With PBEsol, we obtain for AgCuZnPbTe4 (space group I-4, No. 82) a bulk modulus of 48 GPa. Calculations on In4BSb5 (space group Imm2, No. 44) with PBEsol yield a bulk modulus of 48 GPa. With LDA, we obtain for FrRbNa2OBr2 (space group I4mm, No. 107) a bulk modulus of 19 GPa. Calculations on Zr2Si2SeS (space group P4mm, No. 99) with r²SCAN yield a bulk modulus of 96 GPa. With PBEsol, we obtain for CaNiZn (space group Imma, No. 74) a bulk modulus of 77 GPa. Calculations on TiPtZn (space group P4/nmm, No. 129) with PET-MAD-S 1.6 (machine-learned potential) yield a bulk modulus of 126 GPa. Calculations on HgPbSn2S3Se (space group Pm) with PBEsol yield a bulk modulus of 34 GPa. With LDA, we obtain for BaCaBO3F (space group P-6, No. 174) a bulk modulus of 93 GPa. Calculations on InB3P2As2 (space group Amm2, No. 38) with r²SCAN yield a bulk modulus of 106 GPa. Calculations on VMoIrCu (space group Pmmm, No. 47) with PBEsol yield a bulk modulus of 265 GPa. Calculations on Cd3HgZn2Se6 (space group Cm, No. 8) with Stillinger-Weber (force field) yield a bulk modulus of 58 GPa. Calculations on Ti2TaW5 (space group C2/m, No. 12) with SevenNet-l3i5 (machine-learned potential) yield a bulk modulus of 217 GPa.